Crystal	Method	Remark	Frequency-doubling coefficient d31 [pm/V]
wurtzite aluminum nitride	DFT-r2SCAN	signs depend on the cell's orientation	-0.14